With binary-encounter-Bethe (BEB) theory on Hartree-Fock orbitals with an ωB97M-V threshold, we obtain for gaseous Ir(PF3)3 (name: tris(trifluorophosphine)iridium) (remark: not checked against measurements; Hartree-Fock's electronic state may differ from DFT's) a peak total electron-impact ionization cross section of 19.8 Å² and an electron energy at the peak of the ionization cross section of 106 eV.
Calculations on a-InGaZnO (In:Ga:Zn = 2:3:1) with one O atom replaced by F (oxygen position formerly bound to one gallium (1.83 Å) and two indium atoms (2.01, 2.33 Å)) with hybrid DFT (HSE06) (remark: a learned potential made the glass; not checked against measurements; one site in one model) yield a reaction energy of filling the O vacancy (negative if favourable) (from ½F2, charge 0 when empty and +1 when filled, Fermi level at the conduction band minimum) of -3.24 eV and a reaction energy of filling the O vacancy (negative if favourable) (from ½F2, charge +2 when empty and +1 when filled, Fermi level at the conduction band minimum) of -5.14 eV.